DFT results

Compound	Symmetry	Method	Plasma frequency of the Drude term [eV]
La₃Pd₇Ge₄	C2/m	r2SCAN, from the optical spectrum	2.67